DFT results

| Formula | System | Method | Remark | Broken backbonds per supercell |
|---|---|---|---|---|
| initially bare amorphous Al2O3, after adsorbing 14.4 HCl per nm² | 1.11 nm² cell | r2SCAN+rVV10 | a rebuilt layer, which a real surface needn't reach; one patch of a glass that a learned potential made | 13 |